DFT results

Compound & Symmetry & Functional & Frequency of the lowest Γ-point optical mode (negative values denote imaginary frequencies) [cm⁻¹] \\
\hline
CsPdH$_{3}$ & P6$_{3}$/mmc, hexagonal & MACE-MPA-0 (machine-learned potential) & 12.09 \\
WO$_{3}$ & P4/nmm, tetragonal & vdW-DF3-opt1 & -158.7 \\